First-principles data

TiSi₃C₄ [Amm2, orthorhombic] (+2% biaxial strain in the (001) plane, other dimensions held) was studied in PBEsol, where its calculated band gap equals 1.4 eV.
Within HSE06, Li₃RhO₄ [Cmmm, orthorhombic] (+1% biaxial strain in the (010) plane) is found to have a calculated band gap of 2.2 eV.
Hg₄SSe₂Te [P4/mmm, tetragonal] was studied in HSE06, where its calculated band gap equals 0.0 eV.
Pt₅Pb [Cmmm, orthorhombic] (on the lattice of Pt5Ga) was studied in r2SCAN+rVV10, where its calculated band gap equals 0.0 eV.
Y₂Ni₂Ga [Immm, orthorhombic] (-1.5% biaxial strain in the (001) plane) was studied in HSE06, where its calculated band gap equals 0.0 eV.
Li₂CaMgCl₆ [R3, rhombohedral] was studied in RS-DDH+SOC, where its calculated band gap equals 8.6 eV.
Pt₃Pd [I4/mmm, tetragonal] (+3% biaxial strain in the (001) plane) was studied in HSE06, where its calculated band gap equals 0.0 eV.
Sr2ZrPbO6 [P21/c] was studied in r2SCAN50, where its calculated band gap equals 7.0 eV.